Computed values

Calculations on Mg2Ir2LiZn3 in C222 with PBEsol (remark: doubtful: the cell and its end members may not have kept one structure) yield a mixing energy relative to MgIrZn$_{2}$ and MgIrLi$_{2}$ in the I4/mmm structure of -26.24 meV per atom.